{"formula": "random fcc Ag₀.₇₅Cu₀.₂₅ alloy sheared on (111) by half of 1/6[112̄]", "case": "segregation-free", "xc": "r²SCAN", "remark": "not checked against measurements", "generalized stacking fault energy [mJ/m²]": 94.7}
{"formula": "single Au atom on free-standing monolayer 1H-WS₂ with one S of the top layer substituted by O", "case": "transition state for permeation through the layer", "xc": "r²SCAN+rVV10", "height above the sheet's mid-plane [Å]": -0.13, "Bader charge of Au [e]": -0.24, "Hirshfeld moment of Au [μB]": 0.08, "net spin moment [μB]": 1, "shortest Au-S distance [Å]": 2.33, "shortest Au-W distance [Å]": 2.41}
{"formula": "the reaction AlCpI2* → AlI2* + (Cp)* on Al/Co-terminated CoAl(110)", "xc": "harmonic transition-state theory on RPBE//rev-vdW-DF2", "remark": "the barrier may be far too high, as the path may not begin at the reactant's lowest pose; only an estimate, as no saddle converged", "log10 of the reaction probability per collision from the gas (300 °C)": 0.0}
{"formula": "the reaction Co(acac)* + H* → Co* + Hacac* on Co(0001)", "case": "Hacac: acetylacetone (enol), acac: acetylacetonate", "xc": "optB88-vdW//rev-vdW-DF2", "remark": "the same calculation in rev-vdW-DF2 missed its lab check; only an estimate, as no saddle converged", "activation barrier from the separately adsorbed reactants [eV]": 1.31}